Calculated properties

At the r2SCAN+rVV10 level, Al(NMe2)3 adsorbed on hydroxylated α-Al2O3(0001), with 15.3 bridging OH per nm² (molecular adsorption, coverage 0.73 nm⁻²) shows a shortest Al(adsorbate)-O(surface) bond length of 1.89 Å, a shortest O-H···N hydrogen bond length, from surface H to acceptor N of 1.63 Å, a largest Al-N bond length change upon adsorption of 0.097 Å and a largest C-N bond length change upon adsorption of 0.014 Å.
According to r2SCAN+rVV10, Ru adatom on a free-standing 1H-WS2 monolayer with a nearest-neighbour S divacancy in the top layer (deposited from above, final relaxed position) (remark: this method missed its lab check) has a height relative to the layer mid-plane (negative below) of 1.92 Å.
According to RPBE//r2SCAN+rVV10, the reaction SiMe3(NMe2) → SiMe3* + NMe2* (dissociative adsorption) on pristine wurtzite ZnO(10-10) (surface supercell of 1.34 nm²) (remark: r2SCAN+rVV10 missed its lab check on barriers) has a forward reaction barrier from the adsorbed state of 1.00 eV and a relative energy of the transition state (zero = separated reactants) of 0.88 eV.
According to ωB97X-D3(BJ), gaseous HfF2(OH) (name: difluoro(hydroxo)hafnium) has a zero-point energy of 0.429 eV, a lowest harmonic vibrational frequency of 49 1/cm and a highest ν_harm of 4025 1/cm.
According to ωB97M-V//ωB97X-D3(BJ), the gas-phase dissociative ionization e⁻ + AlMe2(NCO) → AlMe(NCO) + CH3⁺ + 2 e⁻ (remark: not checked against measurements) has a thermodynamic threshold (T = 0 K) of 13.42 eV.
According to r2SCAN, amorphous Al2O3 with one added Bi atom (in charge state +2, EF = (E_VBM + E_CBM)/2, averaged over the most favourable site per cell) (remark: not checked against measurements; a learned potential made the glass) has an insertion energy relative to bulk Bi of 3.32 eV and a solution energy relative to a free Bi atom of 1.04 eV.
At the LC-ωPBE-D3(BJ)/SMD//B3LYP-D4 with no outer waters level, the ligand exchange reaction [Ru(H2O)6]²⁺ + C2H3N3 → [Ru(C2H3N3)(H2O)5]²⁺ + H2O in water (ligand, in any protonation state: 1,2,4-triazole) (remark: the same calculation in ωB97M-V/SMD missed its lab check; the method's mean absolute error on like measurements is 8.8 log units) shows a log K for binding at 25 °C of 8.7.
According to rev-vdW-DF2, the reaction AlH3(N(CH3)3)* → AlH2(N(CH3)3)* + H* on Al/Sc-terminated Al3Sc(111) precovered with 10.3 Sc per nm² (1.16 nm² cell) (remark: this method missed its lab check on clean surfaces' barriers; it may split as it lands; the saddle has no imaginary mode on a rigid slab) has an Ea from the adsorbed reactant of 0.10 eV.